Calculated properties

Formula, System, Functional, "Nearest-neighbour K–S distance, charge state +1 [Å]", "K off-site displacement, q = +1 [Å]", "Nearest-neighbour K–S distance, charge state -1 [Å]", "K off-site displacement, q = -1 [Å]", "Nearest-neighbour K–S distance, charge state -3 [Å]", "K off-site displacement, q = -3 [Å]"
CdI2-type HfS₂, potassium-for-hafnium substitution (K_Hf), DD-RSH-CAM, 2.87, 2.34, 2.85, 1.87, 2.82, 0.05